crystal  space group  functional  mean bond length between the Pt site and its 12 nearest neighbours [angstrom]
MoPt5  #8  LDA  2.758
Ru2Pt  C2/c  PBE  2.729